{"formula": "La2ScPd4Si3", "sg": "C222", "xc": "HSEsol", "near-Fermi-level density of states (DOS, window half-width ≈ 0.4 eV) [states/eV per atom]": 0.484}
{"formula": "Ca2AgGaSe4", "sg": "I-42m", "xc": "HSE06", "K_0 [GPa]": 40}
{"formula": "CuTi2Bi3", "sg": "P-4m2", "case": "neutral Bi-on-Ti antisite, 24-atom cell", "xc": "PBEsol+DMFT", "long-time d-shell moment in the paramagnet (maximum over sites) [μB]": 0.333, "maximum instantaneous local moment of a d shell [μB]": 1.698}
{"formula": "titanium monosilicide (TiSi)", "sg": "Cmmm", "xc": "HSEsol", "near-Fermi-level density of states (DOS, window half-width ≈ 0.2 eV) [states/eV per atom]": 0.398, "mean Fermi speed [10⁵ m/s]": 5.340}
{"formula": "Nb2Sn3(010) surface", "sg": "Cmce", "case": "slab thickness = 10.1 Å", "xc": "r²SCAN", "work function [eV]": 4.83}
{"formula": "Br6GePb2", "sg": "P-31m", "case": "Sn replacing Pb, substituted fraction x = 1/6", "xc": "LDA", "remark": "doubtful: it includes the strain energy of another functional's geometry", "substitutional energy [eV]": 0.39}
{"formula": "AlNb2Ru4Ti", "sg": "R-3m", "case": "Hg replacing Al, substituted fraction x = 1/4", "xc": "PET-OMAD-S (machine-learned potential)", "substitutional energy [eV]": 2.18}
{"formula": "NPdTi2(11-20) surface", "sg": "R-3m", "case": "slab thickness = 5.9 Å", "xc": "r2SCAN+D3(BJ)", "near-Fermi-level density of states (DOS, window half-width ≈ 0.2 eV) [states/eV per atom]": 0.755}
{"formula": "IrPtRh2(10-10) surface", "sg": "R-3m", "case": "slab thickness = 7.8 Å", "xc": "PBEsol", "near-Fermi-level density of states (DOS, window half-width ≈ 0.2 eV) [states/eV per atom]": 1.582}
{"formula": "NbPdSi", "sg": "Pnma", "case": "Pt replacing Pd, substituted fraction x = 1/8", "xc": "HSE06", "substitutional energy [eV]": -0.46}
{"formula": "rhombohedral IKO3(11-20) surface", "case": "slab thickness = 9.2 Å", "xc": "r²SCAN", "ionization energy [eV]": 6.32}
{"formula": "NbSiY", "sg": "P4/nmm", "case": "Ta replacing Nb, substituted fraction x = 1/8", "xc": "r²SCAN", "cell length a [angstrom]": 4.015, "c lattice constant [angstrom]": 7.750, "average of the 8 shortest interatomic distances from the doping site [angstrom]": 2.780, "change in cell volume per atom [%]": -0.098}
{"formula": "Co4Mn(110) surface", "sg": "I4/m", "case": "slab thickness = 7.7 Å", "xc": "r²SCAN", "work function [eV]": 4.52}
{"formula": "BrIMg2Se", "sg": "C2/m", "xc": "rVV10", "K_0 [GPa]": 28}
{"formula": "AlBaSi2Zn", "sg": "I-4m2", "case": "Co replacing Si, x_Co = 25%", "xc": "r²SCAN", "cell length a [angstrom]": 4.392, "average of the 5 shortest interatomic distances from the doping site [angstrom]": 2.419, "change in cell volume per atom [%]": -2.731}
{"formula": "IrO4Ru", "sg": "P2_1/c", "xc": "MACE-MPA-0 (machine-learned potential)", "atomic volume [Å3/atom]": 10.1}
{"formula": "thoreaulite (O6SnTa2)", "case": "Fe replacing Sn, substituted fraction x = 1/4", "xc": "r²SCAN", "substitutional energy [eV]": 0.91}
{"formula": "Zr2Ti3VN8", "sg": "Cm", "xc": "r2SCAN+D3(BJ)", "theoretical band-gap energy [eV]": 0.00}
{"formula": "Ca4MgAg", "sg": "P4/mmm", "case": "Li substituting for Ag, 1 in 4", "xc": "mBEEF", "near-Fermi-level density of states (DOS, window half-width ≈ 0.4 eV) [states/eV per atom]": 0.856}
{"formula": "gamma′-trinickel aluminide", "case": "Pt replacing Ni, substituted fraction x = 1/24", "xc": "r²SCAN", "near-Fermi-level density of states (DOS, window half-width ≈ 0.4 eV) [states/eV per atom]": 0.606, "spin polarization around the Fermi energy [%]": -51.15, "total spin magnetic moment of the cell [μB]": 7.328, "largest atomic spin magnetic moment [μB]": 0.424}
{"formula": "Co3GeSi2", "sg": "P-3m1", "xc": "HSE12", "near-Fermi-level density of states (DOS, window half-width ≈ 0.4 eV) [states/eV per atom]": 0.129, "spin polarization around the Fermi energy [%]": 28.76, "largest atomic spin magnetic moment [μB]": 1.092}
{"formula": "VB2F8", "sg": "C2/m", "case": "neutral B interstitial, 33-atom cell, from the pure elements", "xc": "HSE06+D3(BJ)", "remark": "doubtful: it includes the strain energy of another functional's geometry", "defect formation enthalpy ΔH_f [eV]": 3.68}
{"formula": "Au2Pd6Pt(001) surface", "sg": "C2/m", "case": "slab thickness = 15.8 Å", "xc": "HSE06", "work function [eV]": 5.17}
{"formula": "Ge2Li4N6Sr3", "sg": "C2/m", "case": "neutral Ge vacancy, supercell size: 45 atoms", "xc": "DSH", "remark": "doubtful: the run may have ended in a false, metastable or unconverged electronic or spin state", "theoretical maximum gap around the Fermi energy [eV]": 0.904, "theoretical occupied-unoccupied gap [eV]": 0.000, "largest atomic spin magnetic moment [μB]": 1.035}
{"formula": "Ge2Nb5Sb", "sg": "I4/mcm", "xc": "PBEsol", "remark": "doubtful: it relaxed to a cell whose proportions differ from the given one's by over 8%", "near-Fermi-level density of states (DOS, window half-width ≈ 0.4 eV) [states/eV per atom]": 0.572}
{"formula": "La3NbO7", "sg": "Cmcm", "case": "Bi replacing Nb, substituted fraction x = 1/4", "xc": "PBEsol", "substitutional energy [eV]": 6.81}
{"formula": "KO2Sc(11-20) surface", "sg": "P6_3/mmc", "case": "slab thickness = 6.4 Å", "xc": "HSE06", "mean distance to the closest neighbouring atom [angstrom]": 2.140, "slab thickness between the outermost nuclei [angstrom]": 6.235, "shortest interatomic contact [angstrom]": 1.955}
{"formula": "Al3As3GaP", "sg": "Amm2", "xc": "HSE06", "theoretical maximum gap around the Fermi energy [eV]": 2.026, "theoretical occupied-unoccupied gap [eV]": 2.026}
{"formula": "Cu2Se5Sr2Zr", "sg": "C2/m", "case": "neutral Se self-interstitial, pure-element reservoirs, 30-atom supercell", "xc": "r²SCAN", "defect formation enthalpy ΔH_f [eV]": 1.63}
{"formula": "Au7Pd3", "sg": "C2/m", "case": "neutral Pd vacancy (next to 10 Au and 2 Pd), Au-rich case, periodic cell with 30 atoms", "xc": "r²SCAN", "defect formation enthalpy ΔH_f [eV]": 0.59}
{"formula": "cinnabar-phase cadmium telluride", "case": "vanadium replacing Cd, substituted fraction x = 1/12", "xc": "HSE06", "remark": "doubtful: it includes the strain energy of another functional's geometry", "substitutional energy [eV]": -0.31}
{"formula": "Au6MgZn5", "sg": "Immm", "xc": "r²SCAN", "formation energy from the elements [eV per atom]": -0.29}